DFT results

1. the gas-phase oxidative addition Ir(EtCp)(CO) + SiH2Cl2 → IrH(SiHCl2)(EtCp)(CO): ωB97X-D3(BJ) Hirshfeld charge of the iridium atom in the product 0.06 e